Calculated properties

amorphous InGaZnO4, H atom (neighbours Zn at 1.75 Å (which has 4 O); nearest O at 2.52 and 2.56 Å) with the most spin in its sphere at interstitial H (charge 0; as H on metal; nearest metals Zn at 1.8 Å, Zn at 2.3 Å, In at 3.2 Å, Ga at 3.2 Å and In at 3.3 Å) by LAK on r²SCAN geometries (remark: a learned potential made the glass; the structure isn't a minimum in HSE06; this form is never the stable one in HSE06) → net s spin on the atom (in its PAW sphere) 0.269 electrons